Computed values

Crystal; Space group; Case; Theory; Result
cubic TaRhCo4; #216; -; BLYP; "electronic DOS in a window of about ±0.2 eV centered on the Fermi energy 1.636 states/eV per atom; spin polarisation in the vicinity of the Fermi level -62.45 %; maximum site-projected spin moment 1.262 Bohr magnetons"
rhombohedral Au3VS3Te; #160; -; r2SCAN meta-GGA; bulk modulus K 34 GPa
tetragonal CoPt5Zn4; #123; under biaxial strain of +1% in the (001) plane; GGA-PBEsol; cell volume per atom 14 A^3/atom
orthorhombic bismuth indate; #33; -; HSE06 hybrid DFT; calculated lowest direct bandgap 4.273 eV
tetragonal lithium hexafluorotantalate; #132; -; r2SCAN meta-GGA; elastic-constant Debye temperature T_D 229.0 K
cubic Ca3CoO; #221; FM configuration; HSE06 hybrid DFT; total magnetic moment per atom 0.2 μB per atom
CuC2N3; Pnma; at 12 GPa; r2SCAN0; calculated band-gap energy 4.0 eV
tetragonal TiTaO4; #119; under biaxial strain of +0.8% in the (001) plane; GGA-PBEsol; total magnetic moment per atom 0.1 μB per atom